First-principles data

formula; case; method; remark; result
O diffusion along the coincidence-site-lattice interface between W(110) and N-terminated TiN(111); domain-matched at 14:13 surface unit cells, 0.8° twist, TiN carrying strains of 0.8% and -2.2%; DFT-PBEsol; "the same calculation in r2SCAN missed its lab check; an idealized interface"; "migration barrier of the interstitial O (along [-111]) 1.87 eV; migration barrier of the interstitial O (along [1-12]) 1.87 eV"
O diffusion along the Rh(111)/Al-terminated α-Al2O3(0001) coincidence interface; domain-matched at 3:1 surface unit cells, 30° twist, Al2O3 carrying strains of -2.2% and -2.2%; DFT-PBEsol; "the same calculation in r2SCAN missed its lab check; an idealized interface; some host atoms leave their sites in the lowest form; the cell's two interfaces act on each other across the thin layer"; "migration barrier of the interstitial O (along [-101]) 0.98 eV; migration barrier of the interstitial O (along [1-21]) 0.98 eV"
O interface diffusion at the Mo(110) ∥ Ru(0001) CSL interface; near-coincidence match 15:16, rotated through 24.7°, Ru layer strained in plane by 3% and 0.9%; DFT-r2SCAN; "this method missed its lab check; an idealized interface"; "migration barrier of the interstitial O (along [-111]) 0.84 eV; migration barrier of the interstitial O (along [1-12]) 0.84 eV"